Q: What does r²SCAN give for a neutral O vacancy in Sc4InBiO (P21/m) (28-atom cell)?
A: The mean outward displacement of first-shell atoms from the defect site is -0.003 Å and the greatest distance moved by any host atom is 0.082 Å.